Simulation summary

| Compound | Case | Functional | Remark | EB(Zn 2p) − ⟨EB(Zn 2p, defect-free film)⟩ [eV] |
|---|---|---|---|---|
| amorphous InGaZnO₄ | Zn atom (neighbours O at 1.89, 1.94 and 2.08 Å; H at 1.66 Å; nearest metal Zn at 2.98 Å; 1.66 Å from the defect) at an O vacancy holding one H (charge -1; as H on metal; the missing O was bonded to 1 In and 3 Zn; nearest metals Zn at 1.7 Å, Zn at 1.9 Å, Zn at 2.6 Å, In at 3.1 Å and Ga at 3.3 Å) | HSE06 ΔSCF on r2SCAN geometries | not checked against measurements; a learned potential made the glass; metals trap two of the electrons, and in HSE06 such forms are almost never as stable as charge +1; without the cell's charged background, about 0.2 eV higher per unit of positive charge | 0.00 |